1. the gas-phase dissociative electron attachment e⁻ + CF3COMe → CH3C(O)CF2 + F⁻, parent molecule: 1,1,1-trifluoroacetone: B2GP-PLYP-D3(BJ)//ωB97X-D3(BJ) (remark: not checked against measurements) minimum energy thermochemically required for the reaction at 0 K 1.56 eV
2. the gas-phase dissociative electron attachment e⁻ + Si(NEtMe)(OMe)3 → Si(OMe)3 + NEtMe⁻: r²SCAN-D4//ωB97X-D3(BJ) (remark: not checked against measurements) minimum energy thermochemically required for the reaction at 0 K 3.47 eV
3. the gas-phase dissociative electron attachment e⁻ + BMe(OtBu) → B(OtBu) + CH3⁻: B2GP-PLYP-D3(BJ)//ωB97X-D3(BJ) (remark: not checked against measurements) minimum energy thermochemically required for the reaction at 0 K 2.38 eV
4. electron-induced dipolar dissociation of gaseous GaCl(NH$_{2}$) into Cl⁻ and Ga(NH$_{2}$)⁺: PBE0-D3(BJ)//ωB97X-D3(BJ) (remark: not checked against measurements) minimum energy thermochemically required for the reaction at 0 K 7.44 eV
5. TiCl$_{3}$⁻ + NC$_{4}$H$_{8}$ channel of dissociative attachment to TiCl$_{3}$(NC$_{4}$H$_{8}$) in the gas phase, ligand: pyrrolidino: ωB97M-V//ωB97X-D3(BJ) (remark: not checked against measurements) minimum energy thermochemically required for the reaction at 0 K 0.72 eV
6. gas-phase dissociative ionization e⁻ + Ti(MeCp)I3 → Ti(MeCp)I2 + I⁺ + 2 e⁻: ωB97M-V//ωB97X-D3(BJ) (remark: not checked against measurements; far from the other functionals; includes a large, rough spin-orbit shift) minimum energy thermochemically required for the reaction at 0 K 12.24 eV
7. the gas-phase ion-pair formation e⁻ + GaMe(CF3) → GaMe⁺ + CF3⁻ + e⁻: PBE0-D3(BJ)//ωB97X-D3(BJ) (remark: not checked against measurements) minimum energy thermochemically required for the reaction at 0 K 7.62 eV
8. gas-phase dissociative ionization e⁻ + MoCl3(OEt) → MoCl3⁺ + OEt + 2 e⁻: r²SCAN-D4//ωB97X-D3(BJ) (remark: not checked against measurements; a structure keeps a stray imaginary mode) minimum energy thermochemically required for the reaction at 0 K 12.12 eV
9. the gas-phase ion-pair formation e⁻ + NiI → Ni⁺ + I⁻ + e⁻: PBE0-D3(BJ)//ωB97X-D3(BJ) (remark: not checked against measurements) minimum energy thermochemically required for the reaction at 0 K 7.71 eV
10. gas-phase ion-pair formation e⁻ + InF3(py) → InF3⁻ + pyridine⁺ + e⁻, py: pyridine: PBE0-D3(BJ)//ωB97X-D3(BJ) (remark: not checked against measurements) minimum energy thermochemically required for the reaction at 0 K 8.02 eV
11. the gas-phase dissociative ionization e⁻ + SiCl2(NH3) → SiCl2⁺ + NH3 + 2 e⁻: ωB97M-V//ωB97X-D3(BJ) (remark: not checked against measurements) minimum energy thermochemically required for the reaction at 0 K 10.47 eV
12. the gas-phase dissociative electron attachment e⁻ + NbF2 → NbF⁻ + F: PBE0-D3(BJ)//ωB97X-D3(BJ) (remark: not checked against measurements; a ground state's spin is unsure) minimum energy thermochemically required for the reaction at 0 K 5.72 eV